Within DFT-PBE, tetragonal TiRuO<sub>4</sub> in P-42<sub>1</sub>m is found to have a lattice parameter a of 4.668 Å and a c lattice constant of 5.881 Å.
Within DFT-PBEsol, a (001)-oriented surface of FeSi-type ReSi (slab thickness = 9.5 Å) is found to have a density of states N(E) averaged over approximately E<sub>F</sub> ± 0.2 eV of 0.601 states/eV per atom.